| compound | system | functional | d<sub>min</sub>(Re-W) at the Re solute [angstrom] | Re solute charge from Bader analysis [e] | site volume of the Re solute from Voronoi tessellation [Å^3] |
|---|---|---|---|---|---|
| Re at the bcc W Σ5 (310)[001] symmetric tilt GB | most energetically favourable site, 1 impurity atom per 0.79 nm² | r2SCAN | 2.55 | -0.64 | 16.6 |